Formula; Symmetry; Case; Functional; Remark; Result
Ba2SrCl6; P-62m; +1.5% shear strain between [1-100] and [0001]; r2SCAN+D3(BJ)-ATM; -; theoretical band gap 4.88 eV
ZnLa2Si; Fm-3m, No. 225; -; optB88-vdW; -; "average DOS within approximately ±0.2 eV of the Fermi level 0.718 states/eV per atom; mean magnitude of the group velocity on the Fermi surface 3.557 10⁵ m/s"
NiIrW2; Pmmm, No. 47; constrained to the W2IrPt lattice; TM; -; "average DOS within approximately ±0.2 eV of the Fermi level 0.788 states/eV per atom; mean magnitude of the group velocity on the Fermi surface 3.463 10⁵ m/s"
Ba2AuIn3; Cm; -; HSE06; -; average DOS within approximately ±0.2 eV of the Fermi level 0.555 states/eV per atom
CoTaGe; P63mc, No. 186; -; SevenNet-l3i5 (machine-learned potential); -; "elastic modulus C44 75.71 GPa; ν_VRH 0.338; longitudinal sound speed in the polycrystalline material 4.874 km/s; polycrystalline transverse sound velocity 2.411 km/s; Debye temperature from elastic wave velocities 329.8 K"
AgYSrSe3; Cmcm, No. 63; -; WC; doubtful: it includes the strain energy of another functional's geometry; ΔEf -1.53 eV atom⁻¹
AgMn2TlTe4; I-42m; -; HISS; -; magnetic moment 0.00 Bohr magnetons per atom
RhAg2CsF6; R-3, No. 148; -; LDA; -; lowest optical phonon frequency at Γ (imaginary shown as negative) 46.03 cm⁻¹